First-principles data

* low quartz (SiO2), germanium–oxygen complex (Ge_{Si}–O_{i}), charge +1, spin 1/2, about C1 symmetry, nucleus: Ge with 4 O at 1.69 to 1.93 Å, part of the defect, 1.93 Å from the atom with the most spin: PBEsol on HSE06 geometries quadrupole coupling eQVzz/h of ⁷³Ge -78.5 MHz, net spin on the atom (in its Voronoi cell) -0.002 electrons